Within optB88-vdW, CsRbY2Cd2N4 [No. 16] is found to have an electron effective mass m* of 0.29 m0. Within GGA-PBE, Hf7TaC5 [Cm] (remark: doubtful: it includes the strain energy of another functional's geometry) is found to have a ΔH_mix relative to Hf8C5 (R-3m) and Ta8C5 (R-3m) of -9.476 meV/atom. Within GGA-PBEsol, a (1 1 0) slab of LaGaSb2 [No. 20] (12.8-Å-thick slab) is found to have an E_vac − E_F of 4.38 eV. Within GGA-PBE, Y3In2N5 [No. 71] is found to have a volume per atom of 14.0 A^3/atom. A neutral Se vacancy in 1T-PtSe2 [P-3m1] (27-atom cell, Pt-rich) was studied in LAK (remark: doubtful: it includes the strain energy of another functional's geometry), where its ΔE_f equals 0.72 eV. Within GGA-PBEsol, Mn on the Ti site in TiPd2Zn [No. 123] (25% Mn-doped) is found to have a density of states within about 0.4 eV of the Fermi energy of 0.682 states/eV per atom, a spin polarization near the Fermi level of -2.36 %, a total magnetic moment per cell of 4.482 μB and a largest on-site spin moment of 3.876 μB. The (11-20) surface of AlBN2 [R3m] (8.5 Å film) was studied in rSCAN, where its EA equals 2.32 eV. Within WC, HfCoNiSi2 [No. 119] is found to have a density of states within about 0.2 eV of the Fermi energy of 0.747 states/eV per atom and a largest on-site spin moment of 0.002 μB. Within r²SCAN, a (0001) film of TaGe2 (about 9 Å thick, with Al for the outermost Ge) is found to have a density of states within about 0.2 eV of the Fermi energy of 0.586 states/eV per atom. Within LDA, a neutral Si antisite on the Te site in CrSiTe3 [No. 148] (calculated in a cell of 30 atoms) (remark: doubtful: the moment doesn't fit the electron count, so bands are partly filled on this k-mesh) is found to have a total magnetic moment per cell of 17.76 μB and a largest on-site spin moment of 3.170 μB. Within vdW-DF-cx, α-MoB2 [No. 191] is found to have a density of states within about 0.2 eV of the Fermi energy of 0.494 states/eV per atom and an average Fermi velocity of 6.429 10⁵ m/s. A (1 1 0) slab of TiGeSi [No. 43] (10.6-Å-thick slab) was studied in GGA-PBEsol, where its E_vac − E_F equals 4.31 eV.